DFT results

DFT (r2SCAN) run on BaPt2BAs [I4mm] finished: density of states within about 0.2 eV of the Fermi level = 0.560 states/eV per atom, Drude plasma energy (mean over directions) = 1.865 eV, Drude plasma energy (in the basal plane) = 2.187 eV, Drude plasma energy (along c) = 0.935 eV, resistivity times mean free path, ρλ (mean over directions) = 29.43 10⁻¹⁶ Ω m², resistivity times mean free path, ρλ (in the basal plane) = 21.41 10⁻¹⁶ Ω m²
WC run on Ta2WMoC4 [#156], at the lattice parameters of Ta2WMoN4 finished: density of states within about 0.2 eV of the Fermi level = 0.600 states/eV per atom
DFT-PBEsol run on PdSe2F [#20], +1% uniaxial strain parallel to [100] finished: density of states within about 0.2 eV of the Fermi level = 0.548 states/eV per atom, energy relative to the unstrained cell = 0.202 meV/atom, uniaxial stress, positive in tension = 0.370 GPa
SCAN run on Hf2NSe [#194] finished: density of states within about 0.2 eV of the Fermi level = 0.402 states/eV per atom
AM05 run on Y2Hf2GeSi [P4mm], on the lattice of Y2Ti2GeSi finished: density of states within about 0.2 eV of the Fermi level = 0.842 states/eV per atom
hybrid DFT (HSE06) run on BaHfBi2 [#166] finished: density of states within about 0.2 eV of the Fermi level = 0.156 states/eV per atom, mean Fermi velocity = 6.099 10⁵ m/s
r2SCAN+D3(BJ)-ATM run on MAX-phase Ti2CGe, (10-10)-plane biaxial strain: +1% finished: density of states within about 0.2 eV of the Fermi level = 0.391 states/eV per atom, energy relative to the unstrained cell = 2.971 meV/atom, mean in-plane stress, positive in tension = 3.531 GPa
r2SCAN+SOC run on RhAl3 [C2/c] finished: density of states within about 0.2 eV of the Fermi level = 0.362 states/eV per atom
hybrid DFT (HSE06) run on TaZr2CN2 [#107] finished: density of states within about 0.2 eV of the Fermi level = 0.243 states/eV per atom
WC run on HgInPTe [R3m] finished: density of states within about 0.2 eV of the Fermi level = 0.039 states/eV per atom
DFT-PBEsol run on MoAgNi2 [#25], at the lattice parameters of MoRuNi2 finished: density of states within about 0.2 eV of the Fermi level = 1.111 states/eV per atom, mean Fermi velocity = 2.244 10⁵ m/s, Drude plasma energy (mean over directions) = 4.179 eV, resistivity times mean free path, ρλ (mean over directions) = 8.835 10⁻¹⁶ Ω m²
HSEsol run on 1T-ZrTe2, +3% uniaxial strain parallel to [11-20] finished: density of states within about 0.2 eV of the Fermi level = 0.123 states/eV per atom
DFT-PBEsol run on InGaNBi [Pm] finished: density of states within about 0.2 eV of the Fermi level = 0.213 states/eV per atom
HISS run on ZrRuPdGa [#216], at the lattice parameters of ZrRuCoGa finished: density of states within about 0.2 eV of the Fermi level = 0.511 states/eV per atom, mean Fermi velocity = 5.190 10⁵ m/s
optB86b-vdW run on Ba2Zn2SiPb [P-6m2] finished: density of states within about 0.2 eV of the Fermi level = 0.343 states/eV per atom
DFT-PBEsol run on TiNbGe [Pmm2] finished: density of states within about 0.2 eV of the Fermi level = 0.532 states/eV per atom, shear modulus (Hill average) = 53.91 GPa, Young's modulus (Hill average) = 145.7 GPa, resistivity times mean free path, ρλ (mean over directions) = 17.47 10⁻¹⁶ Ω m², Poisson's ratio (Hill average) = 0.351, longitudinal speed of sound in a polycrystal = 5.690 km/s